First-principles data

Task: estimate the r2SCAN+rVV10 result for the reaction N-H* + WF6 → N-WF5* + HF (first ligand exchange) on β-Si3N4(10-10) with 4.5 NH2 and 4.5 NH per nm² (1.32 nm² cell) (remark: other bonds change too).
Answer: Δμ_z per cell at the TS relative to the surface before reaction (z along the outward normal) -1.02 e Å, highest occupied orbital energy E_HOMO of the reacted slab (vacuum level at zero, any gaseous product desorbed) -6.01 eV, slab LUMO energy relative to vacuum after the reaction step (any gaseous product removed) -3.92 eV and μ_after − μ_before for the surface in this step (per cell, outward component, without any gaseous product) -0.99 e Å

Task: estimate the r2SCAN+rVV10 result for the etch step H(g) → H (on the site's neighbour Si), with the surface's Si-Si parted (the first reaction of H• near the Si-Si chain bond of (*Si)(*SiH)2SiH) on H-terminated Si(110) (one H per surface Si atom) (lateral cell size: 1.25 nm²).
Answer: Δμ_⊥ per cell (initial surface → adsorbed products, outward positive) -0.03 e Å

Task: estimate the r2SCAN+rVV10 result for the etch step *ZnF + *O + HF(g) + HF(g) → *ZnF-F + *O-H + HF(g), where F is shared with Zn and Zn (HF splitting its H-F bond over ZnF and O, with a second HF as the proton's relay) on fluorinated wurtzite ZnO(0001), with 5.6 bridging F per nm² (at a site with one O that starts bonded to Zn at 1.95, Zn at 2.01, Zn at 2.04 and Zn at 2.05 Å, 1.08 nm² cell) (remark: the polar slab has an unscreened field).
Answer: Δμ_⊥ per cell (outward positive, post-step minus pre-step surface, any gas product gone) -0.06 e Å

Q: What does r2SCAN+rVV10 give for the etch step *In + *OH + HF(g) + NH3(g) → *In-F + H2O(g) + NH3(g) (HF turning OH into H2O, with NH3 as the proton's relay) on hydroxylated C-type (bixbyite) In2O3(111) with 3.4 bridging OH per square nanometre (lateral cell size: 1.78 nm²) (remark: the saddle covers only a later part of the step)?
A: The transition-state shift in the cell's outward dipole moment, referenced to the surface before the step is 0.24 e Å.

Task: estimate the r2SCAN+rVV10 result for the etch step (*Ge)GeH3 + HF(g) → *GeH + GeH3F(g) (HF breaking the last Ge-Ge back bond) on H-terminated Ge(111) (one H per surface Ge atom) (lateral cell size: 1.25 nm²).
Answer: transition-state shift in the cell's outward dipole moment, referenced to the surface before the step 0.17 e Å, partial atomic charge (Hirshfeld) of the reacting F in the transition structure -0.14 e, partial atomic charge (Hirshfeld) of the reacting H in the transition structure 0.06 e and Δμ_⊥ per cell (outward positive, post-step minus pre-step surface, any gas product gone) -0.01 e Å

Q: What does r2SCAN+rVV10 give for the etch step (*Ge)(*Si)(*SiH)Ge(OH) + H2O(g) + H2O(g) → (*Ge)(*Si)Ge(OH)2 + *SiH2 + H2O(g) (H2O breaking the Ge-Si dimer bond, with a second H2O as the proton's relay) on H-terminated Si0.5Ge0.5(100)-(2×1) with one H per dimer atom (reacting Ge with initial Ge–O 1.81 Å, Ge–Si 2.40 and 2.48 Å and Ge–Ge 2.45 Å, 2.48 Å bond cleaved, 1.22 nm² supercell) (remark: one random arrangement of the alloy)?
A: The Δμ_⊥ per cell (outward positive, post-step minus pre-step surface, any gas product gone) is 0.08 e Å.